First-principles data

tetragonal ZrBi₂Ag₂O₄Se₂ (I4/mmm, tetragonal), -1.5% isotropic strain within the (001) plane / PET-OMAD-S (machine-learned potential) / elastic strain energy: 5.898 meV atom⁻¹ / average in-plane stress (tensile positive): -3.956 GPa
orthorhombic Cs₂SeS₂ (Cmc2₁, orthorhombic), uniaxially strained by -3% along [001] / SevenNet-0 (machine-learned potential) / elastic strain energy: 1.076 meV atom⁻¹ / uniaxial stress (tension positive): -0.299 GPa
monoclinic NbTaI₆Br₂ (C2, monoclinic), uniaxially strained by -0.75% along [010] / rVV10 / elastic strain energy: 0.389 meV atom⁻¹ / uniaxial stress (tension positive): -0.486 GPa
MgHf3N4 (I4/mmm), +1.5% uniaxial strain along [001] / PET-MAD-S 1.6 (machine-learned potential) / elastic strain energy: 3.589 meV atom⁻¹ / uniaxial stress (tension positive): 6.509 GPa
B20 CoSi (P213), +3% biaxial strain in the (110) plane / r²SCAN / elastic strain energy: 25.14 meV atom⁻¹ / average in-plane stress (tensile positive): 12.22 GPa
AgCuBi (I4/mmm), -2.4% uniaxial strain along [100] / PET-MAD-S 1.6 (machine-learned potential) / elastic strain energy: 2.039 meV atom⁻¹ / uniaxial stress (tension positive): -1.331 GPa
C4H8N2O2Se (P-1), -0.5% biaxial strain in the (010) plane / r²SCAN+D3(BJ) / elastic strain energy: -0.001 meV atom⁻¹ / average in-plane stress (tensile positive): -0.120 GPa
Sr2SnH8 (C2/m), -2% biaxial strain in the (001) plane / r²SCAN / elastic strain energy: 2.846 meV atom⁻¹ / average in-plane stress (tensile positive): -1.409 GPa
hexagonal Te₂Se (P6₃mc, hexagonal), uniaxially strained by -1.5% along [0001] / MACE-MPA-0+D3(BJ) (machine-learned potential) (remark: doubtful: it relaxed to a cell whose proportions differ from the given one's by over 8%) / elastic strain energy: 0.414 meV atom⁻¹ / uniaxial stress (tension positive): -0.301 GPa
laitakarite (Bi₄Se₃), uniaxially strained by +2.4% along [112̄0] / vdW-DF3-opt2 / elastic strain energy: 2.248 meV atom⁻¹ / uniaxial stress (tension positive): 1.070 GPa
orthorhombic zirconium cobalt nickel germanide Zr₂CoNi₃Ge₃ (Amm2, orthorhombic), +2% biaxial (001) strain at constant perpendicular cell length / PET-OMat-S (machine-learned potential) / elastic strain energy: 12.51 meV atom⁻¹ / average in-plane stress (tensile positive): 6.586 GPa
tetragonal lanthanum platinum lead silicide LaPtPb₂Si (I4mm, tetragonal), uniaxially strained by -2.4% along [110] / PET-OMAD-S (machine-learned potential) / elastic strain energy: 2.642 meV atom⁻¹ / uniaxial stress (tension positive): -1.559 GPa